Relaxed structures from a DFT study of Ru substituting for Sc at the coincidence interface of Al3Sc(111) with Ru(0001)

They can include metastable forms and reference structures, such as a clean host or a free molecule. Learned potentials proposed many of the starting structures, and made any amorphous part.

A periodic cell (Al54Ru53Sc17), relaxed in r2SCAN with the first 25 atoms held:
124
Lattice="8.6688 5.0049 0 -8.6688 5.0049 0 0 0 22.5399" pbc="T T T"
Ru -1.45 5.388 18.533
Ru 0.716 7.213 18.533
Ru -1.947 8.177 18.533
Ru -0.723 2.644 18.589
Ru -3.371 3.463 18.593
Ru 3.981 3.914 18.589
Ru -5.94 4.21 18.589
Ru 1.167 4.574 18.629
Ru 6.015 5.798 18.593
Ru -3.961 6.318 18.629
Ru 3.344 6.512 18.593
Ru 0.113 9.886 18.629
Ru 1.996 1.921 18.665
Al 3.461 2.65 20.705
Al -2.259 2.723 20.696
Al 0.632 2.825 20.705
Al 4.818 5.204 20.696
Al -6.774 5.293 20.705
Al 3.428 7.845 20.696
Al -0.73 5.262 20.84
Al -2.417 7.616 20.84
Al 0.465 7.9 20.84
Sc -3.724 5.145 20.895
Sc 7.648 5.263 20.895
Sc 2.064 5.365 20.895
Al 0.551 1.097 0.646
Al 2 3.586 0.646
Al -5.235 6.093 0.648
Al -3.778 3.571 0.678
Sc -0.882 3.575 0.666
Sc 4.864 3.589 0.667
Al -2.319 6.085 0.684
Al 0.548 6.119 0.684
Al 3.455 6.112 0.676
Al 6.309 6.1 0.679
Al -0.915 8.584 0.685
Sc 2.004 8.618 0.666
Al -0.895 1.928 3.043
Sc 1.993 1.927 3.022
Al -5.234 4.429 3.043
Al 0.552 4.427 3.04
Al 3.44 4.428 3.043
Al -3.788 6.93 3.042
Sc -0.896 6.931 3.046
Sc 4.883 6.931 3.04
Al 0.547 9.438 3.04
Al -2.334 4.423 3.055
Al 6.32 4.426 3.054
Al 1.995 6.941 3.055
Al -2.344 2.761 5.417
Al 0.544 2.762 5.405
Al 3.438 2.768 5.404
Al -6.674 5.262 5.405
Sc -3.783 5.27 5.427
Al -0.9 5.261 5.413
Sc 1.987 5.267 5.427
Al 4.882 5.269 5.416
Sc 7.772 5.259 5.43
Al -2.344 7.772 5.411
Al 0.552 7.767 5.412
Al 3.441 7.766 5.416
Al 0.516 1.093 7.796
Al -3.807 3.628 7.818
Sc -0.913 3.611 7.762
Al 2.005 3.628 7.791
Sc 4.899 3.607 7.76
Al -5.216 6.077 7.791
Al -2.349 6.113 7.791
Al 0.537 6.088 7.79
Al 3.422 6.071 7.82
Al 6.358 6.106 7.82
Al -0.884 8.606 7.794
Sc 1.988 8.586 7.762
Ru -0.898 6.934 9.746
Sc 1.997 1.935 10.091
Al -0.869 2.2 10.223
Al -5.487 4.322 10.228
Al 3.663 4.279 10.22
Al 6.571 4.336 10.221
Al -2.369 4.699 10.229
Al 1.771 6.782 10.225
Sc 4.878 6.949 10.157
Al 0.492 4.459 10.264
Al -3.721 6.983 10.267
Al 0.546 9.379 10.267
Ru -1.165 1.027 12.308
Ru 3.522 2.371 12.329
Ru 0.839 3.014 12.327
Ru -4.322 4.624 12.317
Ru 2.804 5.1 12.315
Ru -7.04 5.378 12.328
Ru 0.183 5.864 12.306
Ru -2.352 6.522 12.309
Ru -0.515 8.387 12.307
Ru -1.779 3.733 12.38
Ru 5.458 4.268 12.379
Ru 2.315 7.753 12.382
Ru 4.887 6.921 12.574
Ru 1.995 1.92 14.444
Ru -0.661 2.621 14.441
Ru 3.935 3.866 14.441
Ru -5.954 4.272 14.441
Ru 1.293 4.59 14.411
Ru -1.334 5.356 14.411
Ru -4.008 6.195 14.412
Ru 0.682 7.322 14.411
Ru -2.026 8.089 14.412
Ru 0.036 9.982 14.41
Ru -3.322 3.494 14.496
Ru 6.022 5.733 14.495
Ru 3.289 6.532 14.497
Ru -1.062 1.104 16.523
Ru 3.537 2.328 16.521
Ru 0.871 3.052 16.522
Ru -1.77 3.828 16.518
Ru 5.532 4.228 16.519
Ru -4.437 4.685 16.525
Ru 2.816 4.976 16.524
Ru -7.09 5.387 16.522
Ru 0.196 5.752 16.469
Ru -2.455 6.57 16.468
Ru 4.886 6.924 16.517
Ru 2.227 7.716 16.518
Ru -0.42 8.457 16.469

A periodic cell (Al54Ru53Sc17), relaxed in r2SCAN with the first 25 atoms held:
124
Lattice="8.6688 5.0049 0 -8.6688 5.0049 0 0 0 22.5399" pbc="T T T"
Ru -1.45 5.388 18.533
Ru 0.716 7.213 18.533
Ru -1.947 8.177 18.533
Ru -0.723 2.644 18.589
Ru -3.371 3.463 18.593
Ru 3.981 3.914 18.589
Ru -5.94 4.21 18.589
Ru 1.167 4.574 18.629
Ru 6.015 5.798 18.593
Ru -3.961 6.318 18.629
Ru 3.344 6.512 18.593
Ru 0.113 9.886 18.629
Ru 1.996 1.921 18.665
Al 3.461 2.65 20.705
Al -2.259 2.723 20.696
Al 0.632 2.825 20.705
Al 4.818 5.204 20.696
Al -6.774 5.293 20.705
Al 3.428 7.845 20.696
Al -0.73 5.262 20.84
Al -2.417 7.616 20.84
Al 0.465 7.9 20.84
Sc -3.724 5.145 20.895
Sc 7.648 5.263 20.895
Sc 2.064 5.365 20.895
Al 0.551 1.094 0.648
Al 1.999 3.586 0.649
Al -3.777 3.567 0.677
Sc -0.882 3.572 0.667
Sc 4.862 3.588 0.666
Al -5.234 6.091 0.65
Al -2.319 6.082 0.684
Al 0.55 6.117 0.684
Al 3.455 6.11 0.677
Al 6.308 6.097 0.679
Al -0.915 8.582 0.684
Sc 2.005 8.616 0.666
Al -0.896 1.926 3.043
Sc 1.993 1.923 3.029
Al -5.235 4.425 3.043
Al 0.551 4.423 3.042
Al 3.441 4.424 3.044
Al -3.789 6.928 3.042
Sc -0.896 6.928 3.043
Sc 4.884 6.928 3.041
Al 0.548 9.433 3.041
Al -2.334 4.421 3.051
Al 6.32 4.422 3.051
Al 1.994 6.936 3.053
Al -2.348 2.766 5.415
Al 0.546 2.761 5.419
Al 3.44 2.757 5.42
Sc 1.993 5.245 5.427
Al -6.681 5.258 5.42
Sc -3.8 5.266 5.424
Al -0.906 5.251 5.404
Al 4.89 5.262 5.416
Sc 7.781 5.27 5.426
Al -2.347 7.776 5.404
Al 0.561 7.761 5.404
Al 3.433 7.754 5.416
Al 0.538 1.111 7.8
Al -3.831 3.615 7.801
Sc -0.935 3.635 7.777
Al 2.011 3.59 7.799
Sc 4.932 3.603 7.779
Al 3.436 6.049 7.801
Al -5.25 6.08 7.795
Al -2.391 6.088 7.783
Al 0.574 6.06 7.783
Al 6.358 6.124 7.799
Sc 1.97 8.548 7.779
Al -0.884 8.646 7.784
Ru 1.995 1.921 9.739
Sc -0.905 6.932 10.069
Sc 4.87 6.936 10.146
Al -0.689 2.147 10.246
Al 3.517 4.129 10.248
Al -5.532 4.498 10.248
Al 6.55 4.543 10.186
Al -2.543 4.567 10.191
Al 1.962 6.683 10.192
Al 0.672 4.372 10.262
Al -3.9 6.841 10.265
Al 0.525 9.575 10.266
Ru -1.181 1.033 12.33
Ru 3.467 2.337 12.334
Ru 0.897 2.986 12.329
Ru -4.32 4.611 12.332
Ru 2.82 5.112 12.338
Ru -7.047 5.44 12.334
Ru 0.245 5.823 12.308
Ru -2.42 6.489 12.312
Ru -0.503 8.459 12.313
Ru -1.761 3.759 12.36
Ru 5.468 4.242 12.355
Ru 2.285 7.755 12.362
Ru 4.888 6.923 12.565
Ru -0.656 2.635 14.43
Ru 3.944 3.857 14.431
Ru -5.968 4.269 14.431
Ru 1.298 4.582 14.421
Ru -8.63 4.987 14.421
Ru -1.327 5.365 14.406
Ru -4.017 6.193 14.423
Ru 0.673 7.324 14.407
Ru -2.023 8.079 14.405
Ru 1.994 1.919 14.493
Ru -3.308 3.49 14.49
Ru 6.01 5.723 14.488
Ru 3.288 6.549 14.492
Ru -1.072 1.107 16.521
Ru 3.543 2.333 16.526
Ru 0.865 3.055 16.526
Ru -1.766 3.83 16.512
Ru 5.529 4.225 16.514
Ru -4.436 4.675 16.523
Ru 2.824 4.983 16.523
Ru -7.09 5.381 16.526
Ru 0.197 5.755 16.467
Ru -2.453 6.568 16.466
Ru 4.887 6.925 16.514
Ru 2.224 7.72 16.514
Ru -0.423 8.456 16.466

A periodic cell (Al54Ru53Sc17), relaxed in r2SCAN with the first 25 atoms held:
124
Lattice="8.6688 5.0049 0 -8.6688 5.0049 0 0 0 22.5399" pbc="T T T"
Ru -1.45 5.388 18.533
Ru 0.716 7.213 18.533
Ru -1.947 8.177 18.533
Ru -0.723 2.644 18.589
Ru -3.371 3.463 18.593
Ru 3.981 3.914 18.589
Ru -5.94 4.21 18.589
Ru 1.167 4.574 18.629
Ru 6.015 5.798 18.593
Ru -3.961 6.318 18.629
Ru 3.344 6.512 18.593
Ru 0.113 9.886 18.629
Ru 1.996 1.921 18.665
Al 3.461 2.65 20.705
Al -2.259 2.723 20.696
Al 0.632 2.825 20.705
Al 4.818 5.204 20.696
Al -6.774 5.293 20.705
Al 3.428 7.845 20.696
Al -0.73 5.262 20.84
Al -2.417 7.616 20.84
Al 0.465 7.9 20.84
Sc -3.724 5.145 20.895
Sc 7.648 5.263 20.895
Sc 2.064 5.365 20.895
Al 0.554 1.097 0.638
Al 1.999 3.587 0.64
Al -5.233 6.095 0.642
Al -3.776 3.573 0.67
Sc -0.882 3.574 0.659
Sc 4.862 3.592 0.658
Al -2.317 6.087 0.677
Al 0.547 6.121 0.676
Al 3.455 6.114 0.668
Al 6.31 6.1 0.67
Al -0.913 8.582 0.678
Sc 2.007 8.619 0.658
Al -0.892 1.93 3.027
Sc 1.995 1.928 3.008
Al -5.233 4.433 3.028
Al -2.33 4.427 3.038
Al 0.551 4.429 3.028
Al 3.442 4.427 3.029
Al 6.321 4.424 3.038
Al -3.785 6.933 3.028
Sc -0.894 6.933 3.033
Al 1.994 6.945 3.038
Sc 4.886 6.933 3.012
Al 0.551 9.437 3.028
Al -2.328 2.777 5.374
Al 0.552 2.772 5.394
Al 3.443 2.761 5.394
Al -6.682 5.267 5.393
Sc -3.786 5.27 5.403
Al -0.893 5.264 5.397
Sc 1.995 5.266 5.403
Al 4.888 5.253 5.374
Sc 7.774 5.27 5.403
Al -2.344 7.77 5.396
Al 0.552 7.774 5.397
Al 3.425 7.774 5.374
Al -3.822 3.623 7.705
Al 3.444 6.064 7.703
Al 6.356 6.131 7.702
Al 0.521 1.113 7.787
Sc -0.901 3.643 7.76
Al 2.019 3.618 7.788
Sc 4.92 3.587 7.757
Al -5.231 6.076 7.785
Al -2.38 6.09 7.813
Al 0.582 6.077 7.81
Sc 1.961 8.584 7.761
Al -0.891 8.652 7.815
Ru 4.879 6.944 9.467
Sc 1.996 1.929 10.132
Sc -0.893 6.932 10.139
Al -2.764 4.37 10.234
Al 6.469 4.838 10.226
Al 2.264 6.608 10.23
Al -1.094 2.281 10.273
Al -5.444 4.093 10.278
Al 0.585 4.434 10.259
Al 3.834 4.435 10.267
Al -3.788 6.928 10.261
Al 0.52 9.466 10.262
Ru 4.883 6.917 12.258
Ru -1.095 1.042 12.36
Ru 3.547 2.346 12.36
Ru 0.844 3.046 12.358
Ru -1.724 3.827 12.391
Ru 5.509 4.176 12.384
Ru -4.369 4.677 12.372
Ru 2.783 5.035 12.368
Ru -7.074 5.365 12.359
Ru 0.228 5.781 12.361
Ru -2.447 6.52 12.361
Ru 2.202 7.753 12.396
Ru -0.462 8.464 12.365
Ru -3.329 3.44 14.409
Ru -1.339 5.379 14.447
Ru 5.98 5.764 14.406
Ru 3.339 6.552 14.411
Ru 0.666 7.307 14.448
Ru -2.006 8.081 14.444
Ru 1.995 1.919 14.461
Ru -0.67 2.64 14.455
Ru 3.956 3.864 14.454
Ru -5.966 4.254 14.459
Ru 1.29 4.576 14.464
Ru -8.622 4.983 14.463
Ru -4.019 6.203 14.465
Ru -1.093 1.11 16.511
Ru 3.53 2.334 16.529
Ru 0.87 3.041 16.529
Ru -1.798 3.823 16.507
Ru 5.541 4.255 16.507
Ru -4.426 4.654 16.514
Ru 2.838 4.999 16.512
Ru -7.082 5.392 16.53
Ru 0.193 5.746 16.49
Ru -2.458 6.575 16.488
Ru 4.887 6.924 16.492
Ru 2.244 7.693 16.508
Ru -0.418 8.456 16.489

A periodic cell (Al54Ru53Sc17), relaxed in r2SCAN with the first 25 atoms held:
124
Lattice="8.6688 5.0049 0 -8.6688 5.0049 0 0 0 22.5399" pbc="T T T"
Ru -1.45 5.388 18.533
Ru 0.716 7.213 18.533
Ru -1.947 8.177 18.533
Ru -0.723 2.644 18.589
Ru -3.371 3.463 18.593
Ru 3.981 3.914 18.589
Ru -5.94 4.21 18.589
Ru 1.167 4.574 18.629
Ru 6.015 5.798 18.593
Ru -3.961 6.318 18.629
Ru 3.344 6.512 18.593
Ru 0.113 9.886 18.629
Ru 1.996 1.921 18.665
Al 3.461 2.65 20.705
Al -2.259 2.723 20.696
Al 0.632 2.825 20.705
Al 4.818 5.204 20.696
Al -6.774 5.293 20.705
Al 3.428 7.845 20.696
Al -0.73 5.262 20.84
Al -2.417 7.616 20.84
Al 0.465 7.9 20.84
Sc -3.724 5.145 20.895
Sc 7.648 5.263 20.895
Sc 2.064 5.365 20.895
Al 0.551 1.098 0.645
Al 2.001 3.592 0.642
Al -5.234 6.093 0.647
Al -3.78 3.574 0.681
Sc -0.882 3.577 0.671
Sc 4.863 3.594 0.673
Al -2.318 6.087 0.683
Al 0.547 6.123 0.689
Al 3.455 6.116 0.684
Al 6.307 6.103 0.676
Al -0.914 8.585 0.689
Sc 2.004 8.62 0.695
Al -0.894 1.932 3.038
Sc 1.994 1.936 3.006
Al 0.552 4.433 3.046
Al -3.788 6.934 3.039
Al -5.242 4.436 3.069
Al -2.335 4.424 3.053
Al 3.441 4.432 3.051
Al 6.32 4.425 3.054
Sc -0.892 6.937 3.055
Sc 4.88 6.936 3.05
Al 1.994 6.955 3.096
Al 0.555 9.443 3.065
Al 0.549 2.746 5.413
Al 3.444 2.741 5.419
Al -2.381 2.766 5.436
Sc 1.996 5.213 5.417
Sc -3.762 5.285 5.399
Al -0.89 5.261 5.418
Al 4.878 5.27 5.433
Sc 7.737 5.295 5.402
Al -2.319 7.774 5.421
Al -6.685 5.25 5.459
Al 0.621 7.812 5.518
Al 3.372 7.798 5.526
Al 0.565 1.052 7.775
Al -3.966 3.574 7.79
Sc -0.943 3.631 7.771
Al 2.023 3.561 7.785
Sc 4.972 3.592 7.78
Al -5.302 5.987 7.769
Al 0.578 6.027 7.775
Al 3.443 6.008 7.788
Al -2.397 6.072 7.761
Al 6.353 6.124 7.783
Al -0.709 8.629 7.773
Ru 2.019 8.047 8.138
Sc -0.957 6.866 10.046
Sc 1.98 1.909 10.117
Sc 4.884 6.855 10.114
Al 0.612 9.335 10.149
Al -0.88 2.156 10.211
Al -5.491 4.244 10.152
Al 3.68 4.221 10.233
Al 0.53 4.384 10.239
Al -2.615 4.503 10.166
Al 6.639 4.541 10.198
Al 1.943 6.634 10.242
Al -3.833 6.845 10.223
Ru 3.547 2.358 12.338
Ru 0.831 3.024 12.335
Ru -4.355 4.612 12.309
Ru 2.829 5.087 12.335
Ru -7.069 5.338 12.296
Ru 0.252 5.812 12.312
Ru -2.433 6.503 12.313
Ru -0.478 8.458 12.296
Ru -1.171 1.049 12.351
Ru -1.768 3.77 12.356
Ru 5.482 4.251 12.359
Ru 2.284 7.737 12.389
Ru 4.888 6.922 12.554
Ru 1.993 1.914 14.435
Ru -0.667 2.641 14.444
Ru 3.954 3.861 14.441
Ru -5.965 4.267 14.438
Ru 1.302 4.581 14.426
Ru -8.632 4.984 14.42
Ru -1.328 5.369 14.408
Ru -4.015 6.183 14.427
Ru 0.669 7.32 14.414
Ru -2.013 8.078 14.402
Ru -3.321 3.497 14.477
Ru 6.008 5.731 14.484
Ru 3.3 6.537 14.493
Ru -1.069 1.108 16.519
Ru 3.533 2.327 16.519
Ru 0.874 3.047 16.52
Ru -1.777 3.834 16.515
Ru 5.536 4.227 16.516
Ru -4.439 4.675 16.521
Ru 2.825 4.978 16.522
Ru -7.089 5.389 16.519
Ru 0.196 5.751 16.469
Ru -2.453 6.571 16.468
Ru 4.889 6.928 16.514
Ru 2.227 7.714 16.515
Ru -0.422 8.456 16.47

A slab (Al54Ru53Sc17), relaxed in r2SCAN with the first 25 atoms held:
124
Lattice="8.6688 5.0049 0 -8.6688 5.0049 0 0 0 33.41" pbc="T T F"
Ru -1.451 5.388 12.631
Ru 0.715 7.212 12.631
Ru -1.948 8.176 12.631
Ru -0.724 2.643 12.686
Ru -3.372 3.462 12.69
Ru 3.98 3.913 12.686
Ru -5.941 4.21 12.686
Ru 1.166 4.573 12.726
Ru 6.014 5.797 12.69
Ru -3.962 6.317 12.726
Ru 3.343 6.512 12.69
Ru 0.112 9.886 12.726
Ru 1.995 1.92 12.762
Al 3.46 2.649 14.802
Al -2.259 2.723 14.794
Al 0.631 2.825 14.802
Al 4.817 5.203 14.794
Al -6.775 5.292 14.802
Al 3.427 7.845 14.794
Al -0.731 5.261 14.937
Al -2.418 7.616 14.937
Al 0.465 7.899 14.937
Sc -3.725 5.145 14.993
Sc 7.647 5.262 14.993
Sc 2.063 5.365 14.993
Ru -1.111 1.145 6.504
Ru 3.547 2.308 6.502
Ru 0.882 3.063 6.501
Ru -1.789 3.835 6.505
Ru 5.547 4.231 6.504
Ru -4.45 4.615 6.504
Ru 2.883 4.991 6.504
Ru -7.11 5.382 6.501
Ru 0.207 5.763 6.5
Ru -2.447 6.547 6.5
Ru 4.885 6.921 6.505
Ru 2.225 7.691 6.505
Ru -0.441 8.453 6.5
Ru 1.996 1.917 8.514
Ru -0.673 2.674 8.518
Ru -3.346 3.463 8.524
Ru 3.986 3.849 8.519
Ru -5.995 4.233 8.518
Ru 1.317 4.597 8.515
Ru -1.354 5.377 8.508
Ru 6.005 5.769 8.524
Ru -4.012 6.169 8.516
Ru 3.328 6.527 8.523
Ru 0.674 7.295 8.507
Ru -2.001 8.094 8.507
Ru 0.013 9.999 8.515
Ru -1.085 1.122 10.612
Ru 3.532 2.323 10.617
Ru 0.874 3.05 10.616
Ru -1.798 3.832 10.609
Ru 5.548 4.247 10.61
Ru -4.445 4.656 10.614
Ru 2.841 4.984 10.613
Ru -7.094 5.39 10.617
Ru 0.192 5.745 10.581
Ru -2.46 6.573 10.581
Ru 4.883 6.925 10.595
Ru 2.233 7.689 10.608
Ru -0.419 8.456 10.58
Al 0.549 1.101 17.279
Al -3.781 3.571 17.305
Sc -0.883 3.578 17.298
Al 1.997 3.588 17.28
Sc 4.858 3.592 17.297
Al -5.24 6.097 17.279
Al -2.322 6.086 17.316
Al 0.547 6.122 17.316
Al 3.453 6.117 17.304
Al 6.304 6.104 17.306
Al -0.919 8.587 17.317
Sc 1.999 8.622 17.297
Sc 1.988 1.932 19.646
Al -0.901 1.936 19.669
Al -5.242 4.432 19.669
Al -2.339 4.427 19.676
Al 0.548 4.434 19.663
Al 3.436 4.431 19.668
Al 6.314 4.43 19.676
Al -3.793 6.932 19.664
Sc -0.901 6.936 19.666
Al 1.989 6.946 19.676
Sc 4.877 6.937 19.655
Al 0.54 9.443 19.664
Al -2.347 2.767 22.029
Al 0.54 2.768 22.023
Al 3.43 2.772 22.024
Al -6.682 5.273 22.026
Sc -3.793 5.274 22.038
Al -0.904 5.267 22.029
Sc 1.983 5.274 22.038
Al 4.871 5.272 22.031
Sc 7.764 5.27 22.039
Al -2.354 7.776 22.025
Al 0.545 7.777 22.027
Al 3.431 7.777 22.029
Al 0.511 1.081 24.428
Al -3.789 3.643 24.43
Sc -0.905 3.59 24.375
Al 1.977 3.643 24.426
Sc 4.859 3.614 24.372
Al -5.208 6.096 24.429
Al -2.358 6.105 24.396
Al 0.544 6.106 24.395
Al 3.395 6.097 24.432
Al 6.344 6.088 24.431
Al -0.906 8.622 24.395
Sc 1.996 8.621 24.373
Ru -0.906 6.948 26.286
Sc 1.981 1.944 26.7
Sc 4.871 6.948 26.706
Al 6.37 4.386 26.834
Al -2.331 4.522 26.838
Al 0.513 4.523 26.839
Al -3.725 6.929 26.83
Al 1.909 6.929 26.838
Al 0.484 9.391 26.831
Al -0.908 1.885 26.876
Al -5.197 4.474 26.884
Al 3.382 4.471 26.884

A slab (Al54Ru53Sc17), relaxed in r2SCAN with the first 25 atoms held:
124
Lattice="8.6688 5.0049 0 -8.6688 5.0049 0 0 0 33.41" pbc="T T F"
Ru -1.451 5.388 12.631
Ru 0.715 7.212 12.631
Ru -1.948 8.176 12.631
Ru -0.724 2.643 12.686
Ru -3.372 3.462 12.69
Ru 3.98 3.913 12.686
Ru -5.941 4.21 12.686
Ru 1.166 4.573 12.726
Ru 6.014 5.797 12.69
Ru -3.962 6.317 12.726
Ru 3.343 6.512 12.69
Ru 0.112 9.886 12.726
Ru 1.995 1.92 12.762
Al 3.46 2.649 14.802
Al -2.259 2.723 14.794
Al 0.631 2.825 14.802
Al 4.817 5.203 14.794
Al -6.775 5.292 14.802
Al 3.427 7.845 14.794
Al -0.731 5.261 14.937
Al -2.418 7.616 14.937
Al 0.465 7.899 14.937
Sc -3.725 5.145 14.993
Sc 7.647 5.262 14.993
Sc 2.063 5.365 14.993
Ru -1.111 1.146 6.503
Ru 3.548 2.309 6.502
Ru 0.882 3.063 6.501
Ru -1.789 3.835 6.504
Ru 5.547 4.231 6.504
Ru -4.45 4.615 6.504
Ru 2.883 4.992 6.504
Ru -7.11 5.382 6.501
Ru 0.207 5.763 6.5
Ru -2.446 6.548 6.5
Ru 4.885 6.921 6.505
Ru 2.226 7.692 6.505
Ru -0.44 8.454 6.5
Ru 1.996 1.917 8.514
Ru -0.673 2.674 8.518
Ru -3.346 3.463 8.523
Ru 3.986 3.85 8.519
Ru -5.994 4.233 8.518
Ru 1.317 4.597 8.515
Ru -1.353 5.377 8.508
Ru 6.005 5.769 8.524
Ru -4.012 6.169 8.516
Ru 3.328 6.528 8.523
Ru 0.674 7.295 8.508
Ru -2.001 8.094 8.508
Ru 0.014 9.999 8.515
Ru -1.085 1.122 10.613
Ru 3.532 2.323 10.616
Ru 0.874 3.05 10.616
Ru -1.797 3.832 10.608
Ru 5.548 4.247 10.61
Ru -4.444 4.656 10.613
Ru 2.841 4.984 10.613
Ru -7.094 5.39 10.617
Ru 0.193 5.745 10.581
Ru -2.46 6.573 10.581
Ru 4.883 6.925 10.595
Ru 2.233 7.689 10.608
Ru -0.419 8.456 10.58
Al 0.552 1.099 17.281
Al -3.778 3.568 17.306
Sc -0.883 3.573 17.297
Al 1.998 3.586 17.282
Sc 4.859 3.591 17.297
Al -5.238 6.097 17.281
Al -2.321 6.084 17.316
Al 0.545 6.119 17.315
Al 3.455 6.115 17.305
Al 6.305 6.1 17.307
Al -0.918 8.583 17.319
Sc 2.001 8.62 17.301
Al -0.9 1.928 19.664
Sc 1.991 1.92 19.651
Al -5.239 4.426 19.672
Al -2.333 4.425 19.676
Al 0.55 4.427 19.663
Al 3.435 4.426 19.666
Al 6.314 4.425 19.676
Al -3.786 6.93 19.663
Sc -0.893 6.934 19.668
Al 1.991 6.948 19.681
Sc 4.876 6.934 19.657
Al 0.548 9.433 19.67
Al -2.361 2.757 22.043
Al 0.558 2.752 22.039
Al 3.422 2.752 22.04
Sc 1.99 5.249 22.027
Al -6.681 5.251 22.024
Sc -3.777 5.276 22.028
Al -0.897 5.283 22.047
Al 4.874 5.283 22.046
Sc 7.752 5.276 22.029
Al -2.329 7.762 22.043
Al 0.559 7.777 22.028
Al 3.421 7.776 22.024
Ru 1.996 8.604 23.995
Al 0.582 1.012 24.418
Al -3.882 3.605 24.415
Sc -0.904 3.596 24.356
Sc 4.878 3.598 24.355
Al 1.986 3.652 24.43
Al -5.276 6.021 24.418
Al -2.392 6.072 24.433
Al 6.365 6.074 24.432
Al 0.592 6.173 24.418
Al 3.384 6.175 24.416
Al -0.81 8.608 24.417
Al -5.307 4.393 26.722
Al 1.986 7.014 26.725
Al 0.612 9.399 26.724
Al -0.882 1.904 26.818
Sc 1.985 1.986 26.753
Al -2.387 4.431 26.82
Al 6.359 4.431 26.822
Al 0.558 4.469 26.814
Al 3.41 4.472 26.816
Al -3.813 6.905 26.815
Sc -0.95 6.911 26.755
Sc 4.921 6.911 26.752

A slab (Al54Ru53Sc17), relaxed in r2SCAN with the first 25 atoms held:
124
Lattice="8.6688 5.0049 0 -8.6688 5.0049 0 0 0 33.41" pbc="T T F"
Ru -1.451 5.388 12.631
Ru 0.715 7.212 12.631
Ru -1.948 8.176 12.631
Ru -0.724 2.643 12.686
Ru -3.372 3.462 12.69
Ru 3.98 3.913 12.686
Ru -5.941 4.21 12.686
Ru 1.166 4.573 12.726
Ru 6.014 5.797 12.69
Ru -3.962 6.317 12.726
Ru 3.343 6.512 12.69
Ru 0.112 9.886 12.726
Ru 1.995 1.92 12.762
Al 3.46 2.649 14.802
Al -2.259 2.723 14.794
Al 0.631 2.825 14.802
Al 4.817 5.203 14.794
Al -6.775 5.292 14.802
Al 3.427 7.845 14.794
Al -0.731 5.261 14.937
Al -2.418 7.616 14.937
Al 0.465 7.899 14.937
Sc -3.725 5.145 14.993
Sc 7.647 5.262 14.993
Sc 2.063 5.365 14.993
Ru 0.001 0 4.935
Ru -1.267 1.292 6.445
Ru -6.911 5.434 6.449
Ru -0.497 8.263 6.443
Ru 3.56 2.306 6.501
Ru 0.892 3.083 6.489
Ru -1.768 3.826 6.497
Ru 5.524 4.248 6.492
Ru -4.475 4.605 6.498
Ru 2.881 4.992 6.506
Ru 0.192 5.758 6.498
Ru -2.449 6.574 6.495
Ru 4.882 6.939 6.503
Ru 2.226 7.681 6.493
Ru 1.998 1.934 8.526
Ru -0.662 2.689 8.525
Ru -3.344 3.471 8.53
Ru 3.984 3.858 8.526
Ru -5.991 4.219 8.53
Ru 1.317 4.597 8.521
Ru -1.363 5.38 8.514
Ru 5.989 5.77 8.536
Ru -4.01 6.165 8.524
Ru 3.321 6.529 8.53
Ru 0.68 7.285 8.518
Ru -2.02 8.102 8.513
Ru 0.011 10 8.48
Ru -1.085 1.128 10.591
Ru 3.535 2.322 10.619
Ru 0.874 3.049 10.627
Ru -1.801 3.834 10.61
Ru 5.552 4.25 10.62
Ru -4.444 4.66 10.616
Ru 2.839 4.987 10.623
Ru -7.098 5.389 10.597
Ru 0.187 5.744 10.582
Ru -2.459 6.575 10.583
Ru 4.882 6.93 10.598
Ru 2.229 7.691 10.619
Ru -0.424 8.46 10.56
Al 0.553 1.1 17.283
Al -3.776 3.571 17.307
Sc -0.879 3.576 17.295
Al 2.001 3.588 17.282
Sc 4.862 3.593 17.294
Al -5.234 6.097 17.283
Al -2.317 6.087 17.32
Al 0.55 6.122 17.321
Al 3.456 6.116 17.308
Al 6.309 6.102 17.31
Al -0.914 8.586 17.322
Sc 2.005 8.622 17.294
Al -0.892 1.934 19.668
Sc 1.997 1.932 19.651
Al -5.231 4.434 19.668
Al -2.329 4.428 19.679
Al 0.554 4.434 19.668
Al 3.442 4.433 19.668
Al 6.322 4.428 19.68
Al -3.784 6.936 19.668
Sc -0.893 6.936 19.675
Al 1.997 6.95 19.68
Sc 4.886 6.937 19.66
Al 0.549 9.441 19.667
Al -2.338 2.775 22.028
Al 0.554 2.775 22.021
Al 3.446 2.768 22.021
Al -6.677 5.271 22.023
Sc -3.779 5.277 22.046
Al -0.893 5.274 22.042
Sc 1.992 5.277 22.047
Al 4.89 5.27 22.029
Sc 7.775 5.268 22.05
Al -2.337 7.775 22.04
Al 0.552 7.775 22.04
Al 3.437 7.773 22.027
Al 0.53 1.087 24.423
Al -3.778 3.638 24.422
Sc -0.892 3.595 24.353
Al 1.99 3.638 24.419
Sc 4.873 3.614 24.352
Al -5.203 6.103 24.423
Al 3.412 6.103 24.427
Al 6.349 6.093 24.425
Sc 2.006 8.622 24.353
Al -2.314 6.125 24.54
Al 0.526 6.126 24.537
Al -0.894 8.585 24.542
Sc 1.994 1.948 26.713
Sc 4.883 6.954 26.717
Al -2.426 4.45 26.776
Al 0.635 4.454 26.773
Al 6.367 4.521 26.78
Al -3.826 6.875 26.775
Al 2.033 6.876 26.778
Al 0.507 9.526 26.777
Al -0.895 1.957 26.883
Al -5.24 4.446 26.887
Al 3.449 4.444 26.885
